First-principles data

Calculations on a Pt substitutional on Cu in Sn₄InCu₂Au (No. 164) (1 in 8) with MS-B86bl yield a N(E) within ~0.4 eV of EF of 0.416 states/eV per atom.

With r2SCAN, we obtain for a neutral missing Si atom (next to 1 C) in GeSiC (No. 8) (36-atom cell) a N(E) within ~0.4 eV of EF of 0.155 states/eV per atom.